First-principles data

Ba-Ca-Zn-Pb compound BaCaZn2Pb2 (space group P-3m1, #164) / PET-OMAD-S (machine-learned potential) / shear modulus (Hill average): 22.50 GPa / Young's modulus (Hill average): 55.34 GPa / elastic constant C11: 82.64 GPa / elastic constant C12: 21.46 GPa / elastic constant C13: 22.64 GPa / elastic constant C33: 34.73 GPa
WMn2Pt (space group P4/mmm) / DFT (PBEsol) (remark: without LO-TO splitting) / highest zone-center phonon frequency: 267 cm-1
rubidium potassium sodium selenide RbKNa2Se2 (space group P4mm, #99) / r2SCAN meta-GGA / volume: 30.0 Å³/atom
ZrAgIn (space group Cmcm) / HSE06 hybrid DFT / volume: 20.5 Å³/atom
calcium iron iodide CaFe2I6 (space group C2/m, #12), using the PbFe2I6 cell parameters / rVV10 (remark: doubtful: the cell isn't fully relaxed) / largest spin moment on one atom: 3.475 μB
Zn3Be2Se3TeS (space group Cm, #8) / DFT (PBEsol) / static dielectric constant: 9.5
HfIn2 (space group P4/mmm) / PET-MAD-S 1.6 (machine-learned potential) (remark: without LO-TO splitting) / highest zone-center phonon frequency: 166 cm-1
Y2In2Se3S3 (space group P1) / r2SCAN meta-GGA / mean electron effective mass: 0.38 m_e